First-principles data

Crystal  Space group  Case  Functional  Energy relative to the unstrained cell [meV/atom]  Mean in-plane stress, positive in tension [GPa]
zinc-blende ZnS  F-43m  +3% (001) biaxial strain  PBE+D3  9.717  2.482
In4GaP3Sb2  R3m  -0.75% biaxial strain in the (0001) plane  PET-MAD-S 1.6 (machine-learned potential)  1.106  -0.813